DFT results

Compound, Space group, Case, Functional, Formation energy [eV]
Hf2ZrCN2, P-3m1, "neutral O at an interstitial site, relative to the pure elements, supercell of 24 atoms", r²SCAN, -0.83